Calculated properties

## LiAlP2S6, Te substituting for P in a sheet, 1 in 8
DFT (PBEsol) results
electron affinity χ: 5.24 eV

## La2Ni2GeSi in P-6m2
DFT (PBEsol) results
average DOS within approximately ±0.4 eV of the Fermi level: 0.916 states/eV per atom

## Hf8C4N in R-3m
HISS results
average volume per atom: 14.9 Å^3/atom

## BaLa₃, (11-20)-oriented slab, about 11 Å thick
HSE06 hybrid DFT results
calculated energy band gap: 0.00 eV